{"compound": "wurtzite BeO", "space_group": "P63mc", "system": "+1.8% shear strain between [0001] and [1-100]", "method": "DFT-r2SCAN", "frequency of the lowest Γ-point optical mode (negative values denote imaginary frequencies) [cm^-1]": 338.0, "mean phonon thermal conductivity κph at a temperature of 300 K [W/mK]": 347.6, "κ_lat ⊥ c at 300 K [W/mK]": 350.9, "lattice contribution to the c-axis thermal conductivity at 300 K [W/mK]": 341.2, "isotropic average of the lattice thermal conductivity tensor at 300 K in the absence of isotopic disorder [W/mK]": 355.6, "experiment": "unstrained BeO (P63mc): thermal conductivity 2.1 W/(cm K) (density 2.8 g/cm3), thermal conductivity 250 W/(m K) (substrate); unstrained BeO (bromellite, P63mc): thermal conductivity 370 W/(m K) (in the basal plane)"}
{"compound": "AgNa2YCl6", "space_group": "R3", "method": "DFT-PBEsol", "frequency of the lowest Γ-point optical mode (negative values denote imaginary frequencies) [cm^-1]": 50.10, "relative permittivity εr (electronic contribution, averaged over directions)": 3.215, "mean long-wavelength refractive index": 1.793, "birefringence Δn (ne − no)": 0.007}
{"compound": "SrZn2F6", "space_group": "P-31m", "system": "+2% uniaxial strain along [1-100], other dimensions held", "method": "DFT-r2SCAN", "frequency of the lowest Γ-point optical mode (negative values denote imaginary frequencies) [cm^-1]": 96.00, "relative permittivity εr (electronic contribution, averaged over directions)": 2.172, "mean long-wavelength refractive index": 1.474}
{"compound": "AlNi2", "space_group": "Cmc2_1, orthorhombic", "system": "pressurized to 2.5 GPa", "method": "MACE-MPA-0 (machine-learned potential)", "frequency of the lowest Γ-point optical mode (negative values denote imaginary frequencies) [cm^-1]": 86.34}
{"compound": "ScY2Mg3", "space_group": "P4/mmm, tetragonal", "method": "DFT-PBEsol", "frequency of the lowest Γ-point optical mode (negative values denote imaginary frequencies) [cm^-1]": 93.26, "ρab (phonon-limited, 300 K) [uOhm cm]": 48.05, "phonon-limited resistivity along the c axis at 300 K [uOhm cm]": 53.49, "electron-phonon mass enhancement parameter λ": 0.448, "average distance an electron travels between collisions at 300 K [nm]": 2.733}
{"compound": "Hg5SSe2Te2", "space_group": "R3m, rhombohedral", "method": "DFT-r2SCAN", "frequency of the lowest Γ-point optical mode (negative values denote imaginary frequencies) [cm^-1]": 13.84}
{"compound": "Ta4CSb2P", "space_group": "P-3m1, trigonal", "method": "DFT-PBEsol", "frequency of the lowest Γ-point optical mode (negative values denote imaginary frequencies) [cm^-1]": 58.05}
{"compound": "Al4NbSc", "space_group": "F-43m, cubic", "method": "DFT-HSE06", "frequency of the lowest Γ-point optical mode (negative values denote imaginary frequencies) [cm^-1]": 141.4}
{"compound": "Na2Se (disodium selenide)", "space_group": "Fdd2, orthorhombic", "method": "DFT-r2SCAN", "frequency of the lowest Γ-point optical mode (negative values denote imaginary frequencies) [cm^-1]": 22.38, "relative permittivity εr (electronic contribution, averaged over directions)": 3.826, "mean long-wavelength refractive index": 1.956}
{"compound": "AgRbC2", "space_group": "P4/mmm, tetragonal", "method": "DFT-r2SCAN", "frequency of the lowest Γ-point optical mode (negative values denote imaginary frequencies) [cm^-1]": 42.64, "relative permittivity εr (electronic contribution, averaged over directions)": 3.161, "mean long-wavelength refractive index": 1.778, "birefringence Δn (ne − no)": 0.449}
{"compound": "CuPtRhTa", "space_group": "F-43m, cubic", "method": "DFT-HSE06", "frequency of the lowest Γ-point optical mode (negative values denote imaginary frequencies) [cm^-1]": 134.6}
{"compound": "WMo2S5Te", "space_group": "P3m1", "system": "+1% biaxial strain in the (0001) plane, other dimensions held", "method": "rVV10", "frequency of the lowest Γ-point optical mode (negative values denote imaginary frequencies) [cm^-1]": 20.64}
{"compound": "K3RbS2", "space_group": "P-4m2, tetragonal", "method": "GAM", "frequency of the lowest Γ-point optical mode (negative values denote imaginary frequencies) [cm^-1]": 65.30}
{"compound": "A15 AuNb3", "method": "DFT-r2SCAN", "frequency of the lowest Γ-point optical mode (negative values denote imaginary frequencies) [cm^-1]": 79.36}
{"compound": "Sn3PdLa2", "space_group": "Cm, monoclinic", "method": "DFT-PBEsol", "frequency of the lowest Γ-point optical mode (negative values denote imaginary frequencies) [cm^-1]": 55.59}
{"compound": "CsCl-type InRh", "system": "+1.6% (110) biaxial strain, out-of-plane dimension fixed", "method": "DFT-PBEsol", "frequency of the lowest Γ-point optical mode (negative values denote imaginary frequencies) [cm^-1]": 155.9}